| formula | space group | functional | result |
|---|---|---|---|
| Fe₂GeO₅ (010) | Pbam, #55 | r²SCAN | ionization energy 6.91 eV |
| Ta2NbC3 | Immm | anisotropic Eliashberg theory in r²SCAN | superconducting temperature by anisotropic Eliashberg theory in r2SCAN 10.9 K |
| TiNb₅Mn₉Sn₅ | I4̄, #82 | r²SCAN | shear modulus 47 GPa; Young's modulus 125 GPa |
| BeSi2Sb2 | I41/amd | r²SCAN+rVV10 | net magnetic moment 0.00 μB/atom |
| MnAuGa | P6₃/mmc, #194 | r²SCAN | volume 16.3 Å³/atom |
| GeTeS | Pmmn, #59 | r²SCAN+rVV10 | net magnetic moment 0.00 μB/atom |
| W₄MnSi₂ | Immm, #71 | r²SCAN | formation energy -0.02 eV/atom |
| CuHfO₃ | P2₁, #4 | r²SCAN | largest atomic moment 0.61 μB; magnetisation 0.00 T; lead of parallel spins over the best other order -41 meV per magnetic atom |